First-principles data

Formula, Symmetry, System, Functional, Enthalpy with the Fd-3m phase taken as zero [meV/atom]
TiO2, P41212, at 4.5 GPa, PBE, -164.3